{"compound": "monoclinic AgSb2Se3Cl", "space_group": "P21/m", "method": "r²SCAN+rVV10", "formation energy per atom [eV per atom]": -0.41}
{"compound": "orthorhombic Tl2K2RbCl5", "space_group": "Immm", "method": "r²SCAN+rVV10", "formation energy per atom [eV per atom]": -1.84}
{"compound": "rhombohedral V2ZrH3", "space_group": "R-3m", "method": "r²SCAN", "formation energy per atom [eV per atom]": -0.35}
{"compound": "cubic InTi3", "space_group": "Pm-3m", "system": "spin polarization neglected", "method": "r²SCAN", "formation energy per atom [eV per atom]": -0.16}
{"compound": "orthorhombic SrCsPSe4", "space_group": "Pnma", "method": "r²SCAN+rVV10", "formation energy per atom [eV per atom]": -1.22}
{"compound": "LiPtH", "space_group": "P4/mmm", "method": "r²SCAN", "formation energy per atom [eV per atom]": -0.49}
{"compound": "tetragonal TiCs2OF4", "space_group": "P4mm", "method": "r²SCAN", "formation energy per atom [eV per atom]": -3.37}
{"compound": "orthorhombic Cs2BrClF2", "space_group": "Cmcm", "method": "r²SCAN", "formation energy per atom [eV per atom]": -2.00}